hexagonal BN, C_B–V_B, at the measured lattice, charge 0, spin 1, about Cs symmetry, nucleus: B with 3 N at 1.40 to 1.45 Å, 1.4 Å from the atom with the most spin
functional: r2SCAN on HSE06 geometries
remark: not fully relaxed; in a test radical the isotropic part was over 25% off the all-electron value
a_iso(¹¹B): -7.36 MHz
¹¹B anisotropic hyperfine constant b (A∥ = a + 2b): 3.42 MHz